Mobile holes (h⁺) in Ca3Ga3SbSi2O14 (P321) was studied in HSE06 with spin–orbit coupling (remark: The holes are so heavy that they may hop rather than move in bands, which the calculation assumes), where its Seebeck coefficient α for a doping density of 1e+18/cm³ at room temperature equals 787 μV/K, its Seebeck coefficient α for a doping density of 1e+19/cm³ at room temperature equals 588 μV/K, its Seebeck coefficient α for a doping density of 1e+20/cm³ at room temperature equals 390 μV/K and its Seebeck coefficient α for a doping density of 1e+21/cm³ at room temperature equals 194 μV/K.

Within r²SCAN with spin–orbit coupling, electrons in delafossite CuTaN2 (R-3m) (remark: The undoped crystal's own electrons and holes change the coefficient by 10 μV/K or more up to 10¹⁸ per cm³ at 600 K and up to 10¹⁹ at 900 K, and the second set's often at heavier doping and lower temperature too. Those values hang on the gap, and on giving electrons and holes the same relaxation time. r2SCAN usually makes a gap too narrow. HSE06 gives these bands a gap of 1.45 eV) is found to have a Seebeck coefficient α for a doping density of 1e+18/cm³ at room temperature of -570 μV/K, a Seebeck coefficient α for a doping density of 1e+19/cm³ at room temperature of -375 μV/K, a Seebeck coefficient α for a doping density of 1e+20/cm³ at room temperature of -196 μV/K and a Seebeck coefficient α for a doping density of 1e+21/cm³ at room temperature of -55 μV/K.

Within HSE06 with spin–orbit coupling, mobile holes (h⁺) in Ag2InGaS4 (I-4) is found to have a Seebeck coefficient α for a doping density of 1e+18/cm³ at room temperature of 546 μV/K, a Seebeck coefficient α for a doping density of 1e+19/cm³ at room temperature of 353 μV/K, a Seebeck coefficient α for a doping density of 1e+20/cm³ at room temperature of 190 μV/K and a Seebeck coefficient α for a doping density of 1e+21/cm³ at room temperature of 77 μV/K.

Conduction electrons in neodymium dioxymonocyanamide (Nd2O2(CN2)) (P-3m1) was studied in DFT-HSE06, where its Seebeck coefficient α for a doping density of 1e+18/cm³ at room temperature equals -494 μV/K, its Seebeck coefficient α for a doping density of 1e+19/cm³ at room temperature equals -301 μV/K, its Seebeck coefficient α for a doping density of 1e+20/cm³ at room temperature equals -155 μV/K and its Seebeck coefficient α for a doping density of 1e+21/cm³ at room temperature equals -71 μV/K.

Within HSE06 with spin–orbit coupling, mobile holes (h⁺) in LaInOSe2 (P4/nmm) is found to have a Seebeck coefficient α for a doping density of 1e+18/cm³ at room temperature of 459 μV/K, a Seebeck coefficient α for a doping density of 1e+19/cm³ at room temperature of 266 μV/K, a Seebeck coefficient α for a doping density of 1e+20/cm³ at room temperature of 108 μV/K and a Seebeck coefficient α for a doping density of 1e+21/cm³ at room temperature of 53 μV/K.

Within HSE06 with spin–orbit coupling, mobile holes (h⁺) in YAgSi (P-62m) is found to have a Seebeck coefficient α for a doping density of 1e+18/cm³ at room temperature of -21 μV/K, a Seebeck coefficient α for a doping density of 1e+19/cm³ at room temperature of -21 μV/K, a Seebeck coefficient α for a doping density of 1e+20/cm³ at room temperature of -17 μV/K and a Seebeck coefficient α for a doping density of 1e+21/cm³ at room temperature of 33 μV/K.

Within r²SCAN with spin–orbit coupling, mobile holes (h⁺) in La3RuI3 (P21/m) (remark: The undoped crystal's own electrons and holes change the coefficient by 10 μV/K or more up to 10²⁰ per cm³ at 300 K, up to 10²⁰ at 600 K and up to 10²¹ at 900 K, and the second set's often at heavier doping and lower temperature too. Those values hang on the overlap, and on giving electrons and holes the same relaxation time. r2SCAN can close a real gap. HSE06 gives these bands a gap of 0.14 eV) is found to have a Seebeck coefficient α for a doping density of 1e+18/cm³ at room temperature of 8 μV/K, a Seebeck coefficient α for a doping density of 1e+19/cm³ at room temperature of 17 μV/K, a Seebeck coefficient α for a doping density of 1e+20/cm³ at room temperature of 81 μV/K and a Seebeck coefficient α for a doping density of 1e+21/cm³ at room temperature of 29 μV/K.

Conduction electrons in AgScCr2O8 (I-4m2) was studied in r²SCAN with spin–orbit coupling (remark: The undoped crystal's own electrons and holes change the coefficient by 10 μV/K or more up to 10¹⁹ per cm³ at 900 K, and the second set's often at heavier doping and lower temperature too. Those values hang on the gap, and on giving electrons and holes the same relaxation time. r2SCAN usually makes a gap too narrow. HSE06 gives these bands a gap of 1.73 eV), where its Seebeck coefficient α for a doping density of 1e+18/cm³ at room temperature equals -537 μV/K, its Seebeck coefficient α for a doping density of 1e+19/cm³ at room temperature equals -340 μV/K, its Seebeck coefficient α for a doping density of 1e+20/cm³ at room temperature equals -158 μV/K and its Seebeck coefficient α for a doping density of 1e+21/cm³ at room temperature equals -43 μV/K.

Within HSE06 with spin–orbit coupling, conduction electrons in K3VO3S (P21/m) (remark: The electrons are so heavy that they may hop rather than move in bands, which the calculation assumes) is found to have a Seebeck coefficient α for a doping density of 1e+18/cm³ at room temperature of -734 μV/K, a Seebeck coefficient α for a doping density of 1e+19/cm³ at room temperature of -536 μV/K, a Seebeck coefficient α for a doping density of 1e+20/cm³ at room temperature of -339 μV/K and a Seebeck coefficient α for a doping density of 1e+21/cm³ at room temperature of -148 μV/K.

Within HSE06 with spin–orbit coupling, conduction electrons in Zn4Si2O7(OH)2·H2O (Imm2) is found to have a Seebeck coefficient α for a doping density of 1e+18/cm³ at room temperature of -386 μV/K, a Seebeck coefficient α for a doping density of 1e+19/cm³ at room temperature of -197 μV/K and a Seebeck coefficient α for a doping density of 1e+20/cm³ at room temperature of -60 μV/K.

Mobile holes (h⁺) in BiCuS (P1) was studied in r²SCAN with spin–orbit coupling (remark: The undoped crystal's own electrons and holes change the coefficient by 10 μV/K or more up to 10²¹ per cm³ at 300 K, up to 10²¹ at 600 K and up to 10²¹ at 900 K, and the second set's often at heavier doping and lower temperature too. Those values, of which some even have their sign reversed, hang on the overlap, and on giving electrons and holes the same relaxation time. r2SCAN can close a real gap. HSE06 gives these bands no gap), where its Seebeck coefficient α for a doping density of 1e+18/cm³ at room temperature equals 4 μV/K, its Seebeck coefficient α for a doping density of 1e+19/cm³ at room temperature equals 4 μV/K, its Seebeck coefficient α for a doping density of 1e+20/cm³ at room temperature equals 7 μV/K and its Seebeck coefficient α for a doping density of 1e+21/cm³ at room temperature equals 14 μV/K.

Within r²SCAN with spin–orbit coupling, conduction electrons in Rb2PtC2 (P-3m1) (remark: The undoped crystal's own electrons and holes change the coefficient by 10 μV/K or more up to 10¹⁹ per cm³ at 900 K, and the second set's often at heavier doping and lower temperature too. Those values hang on the gap, and on giving electrons and holes the same relaxation time. r2SCAN usually makes a gap too narrow. HSE06 gives these bands a gap of 1.49 eV) is found to have a Seebeck coefficient α for a doping density of 1e+18/cm³ at room temperature of -494 μV/K, a Seebeck coefficient α for a doping density of 1e+19/cm³ at room temperature of -298 μV/K, a Seebeck coefficient α for a doping density of 1e+20/cm³ at room temperature of -126 μV/K and a Seebeck coefficient α for a doping density of 1e+21/cm³ at room temperature of -36 μV/K.